YSc$_{4}$N$_{5}$ (space group Immm), +0.8% biaxial strain in the (001) plane by r²SCAN → a 3.267 Å, b-axis length 4.644 Å, c 16.19 Å, crystallographic density D$_{x}$ 4.580 g cm⁻³, average distance from each atom to its closest neighbor 2.265 Å, d$_{min}$(Sc–first shell) 2.244 Å